Simulation summary

formula & space group & system & method & average surface formation energy [J/m2] & half the trace of the mean surface stress tensor (tensile positive) [N/m] \\
\hline
ordered ScTe$_{0.5}$Se$_{0.5}$(10-11) surface & R3m & top layer Sc, then Se and, on the other side, top layer Sc, then Te & r²SCAN & 1.01 & -0.3 \\
LaNiRhSbP(001) surface & P4/nmm & top layer a half layer of La, then Rh and, on the other side, top layer a half layer of La, then Sb & r²SCAN & 1.49 & 0.2 \\
ScRh$_6$P$_4$(20-21) surface & P-6 & top layer P, then Rh and, on the other side, top layer P, then RhP$_2$ & r²SCAN & 1.51 & 2.8 \\
Sc$_6$Pd$_7$Al$_{16}$(100) surface & Fm-3m & top layer 4 Al, then Sc and, on the other side, top layer 4 Al, then Sc$_4$Pd$_3$ & r²SCAN & 1.56 & 0.5 \\
Ca$_4$MgAl$_2$Si$_3$O$_{14}$(001) surface & P1 & top layer O, then CaSiO and, on the other side, top layer O, then Ca & r²SCAN & 1.86 & 0.6 \\
Li$_2$LaTa$_2$O$_7$(101) surface & I4/mmm & top layer Li, then O and, on the other side, top layer O, then La & r²SCAN & 1.10 & 0.5 \\
Cu$_2$CdSnTeSe$_3$(20-1) surface & Cm & top layer Cu$_2$TeSe, then CdSe$_2$ and, on the other side, top layer Sn, then CdSe$_2$ & r²SCAN+rVV10 & 0.54 & 0.8 \\
YRu4B4 & I41/acd & (110) surface, ending in RuB over Y and, on the other side, ending in B over Ru & r²SCAN & 2.47 & 1.4 \\